First-principles data

| formula | symmetry | system | theory | result |
|---|---|---|---|---|
| Fe2Rh5Pt | I4/mmm | +3% biaxial strain in the (001) plane | PBEsol | net magnetization 0.97 Bohr magnetons per atom |
| CrTe$_2$ | C2/m, No. 12 | uud state | PBEsol | average nearest-neighbor distance 2.656 Å |